Computed values

Task: estimate the r2SCAN result for an O atom (bonded to 1 In and 3 Zn; 3.00 Å from the defect) at an O vacancy (charge +2; the missing O was bonded to 4 Zn; nearest metals Zn at 1.9 Å, Zn at 2.2 Å, Zn at 2.5 Å, Zn at 2.5 Å and Zn at 3.3 Å) in amorphous In-Zn mixed oxide with a molar In-to-Zn ratio of 1:5 (remark: such values missed their lab check; a learned potential made the glass).
Answer: oxygen-17 quadrupolar coupling C_Q -3.70 MHz and electric-field-gradient (EFG) asymmetry η 0.14

Task: estimate the r²SCAN+rVV10 result for the ligand transfer Cl* + Hdmae → dmae* + HCl (dmae = 2-dimethylaminoethoxide), which hands dmae to a top Hf atom (originally bonded to 4 O and 3 Cl) on chlorinated monoclinic HfO<sub>2</sub>(-111) surface at a Cl coverage of 9.2 nm⁻² (1.31 nm² surface cell) (remark: this method missed its lab check on barriers; a lower path may exist; includes the strain of a crowded layer).
Answer: ΔE‡ relative to the adsorbed state 1.35 eV, transition-state energy relative to the separated reactants 0.60 eV and overall barrier including desorption (largest rise from any state to a later one) 1.35 eV